[harmonic transition-state theory on optB88-vdW//rev-vdW-DF2] bond-breaking step MoO2I2* → MoOI2* + oxygen adatom on molybdenum (110) with a preadsorbed NH density of 10.7 nm⁻², 1.12 nm² cell (remark: the same calculation in rev-vdW-DF2 missed its lab check on clean surfaces' barriers; the layer rearranges into a higher form than its reference, and a lower one may exist; the saddle has no imaginary mode on a rigid slab; may be too fast, as any rise to the separated fragments isn't counted): base-10 logarithm of the forward reaction rate constant in s⁻¹ at 200 °C = 8.9, base-10 logarithm of the forward reaction rate constant in s⁻¹ at 300 °C = 9.4, base-10 logarithm of the forward reaction rate constant in s⁻¹ at 400 °C = 9.8